{"compound": "BeB2O4", "space_group": "Cc", "method": "DFT-r2SCAN", "modulus of rigidity (G) [GPa]": 175, "E [GPa]": 424}
{"compound": "CsYO2", "space_group": "P63/mmc", "method": "r2SCAN+rVV10", "modulus of rigidity (G) [GPa]": 46, "E [GPa]": 118}
{"compound": "Hg10GeTcTe4S8", "space_group": "P1", "method": "r2SCAN+rVV10", "modulus of rigidity (G) [GPa]": 11, "E [GPa]": 31}
{"compound": "LaO4Ta", "space_group": "C2/c, #15", "method": "evGW0", "calculated bandgap energy [eV]": 6.61}
{"compound": "Hf2KO12Te2Y", "space_group": "P-3, #147", "method": "DFT-HSE06", "calculated bandgap energy [eV]": 4.89}
{"compound": "CdZn7P16", "space_group": "C2", "method": "DFT-HSE06", "calculated band-gap energy (incl. SOC) [eV]": 2.04}
{"compound": "Bi31O48Ru", "space_group": "R3, #146", "method": "DFT-r2SCAN", "volume [Å^3/atom]": 17.7}
{"compound": "Pd30Rh6Te23", "space_group": "P1", "method": "DFT-r2SCAN", "net magnetization [Bohr magnetons per atom]": 0.00}
{"compound": "Ca2F18Na3Th3", "space_group": "I-43m, #217", "method": "r2SCAN+rVV10", "calculated bandgap energy [eV]": 1.78}
{"compound": "W3ZnZr(001)", "space_group": "P4/nmm, #129", "method": "DFT-r2SCAN", "E_vac − E_F [eV]": 3.91}
{"compound": "InNi2Sm2", "space_group": "Cmmm, #65", "method": "DFT-r2SCAN", "E_f [eV per atom]": -0.51}
{"compound": "BiCa2I", "space_group": "Fd-3m, #227", "method": "r2SCAN+rVV10", "net magnetization [Bohr magnetons per atom]": 0.00}
{"compound": "Ge2MoO6", "space_group": "P21/c, #14", "method": "r2SCAN+U", "ρ_calc [g/cc]": 6.27, "energy relative to the most stable decomposition products [meV atom⁻¹]": 41}
{"compound": "AsB3O6", "space_group": "P213, #198", "method": "r2SCAN+rVV10", "B_0 [GPa]": 5}
{"compound": "Pb3Pd5", "space_group": "P2/c, #13", "method": "DFT-r2SCAN", "net magnetization [Bohr magnetons per atom]": 0.00}
{"compound": "N32ReSi15", "space_group": "R-3, #148", "method": "DFT-r2SCAN", "volume [Å^3/atom]": 7.5}